| compound | case | functional | remark | reaction energy per molecule (from the uncoated surface and the gas, negative if favourable) [eV] | work function of the uncoated surface [eV] |
|---|---|---|---|---|---|
| bare Cu(111) substrate | ordered monolayer of the phosphonic acid C12H11O3P (R-PO(OH)2 → RPO3H* + ½ H2, R = biphenyl-4-yl), 3.64 molecules/nm², 1 per cell | r2SCAN+rVV10 on rev-vdW-DF2 geometries | not checked against measurements | -2.27 | 4.95 |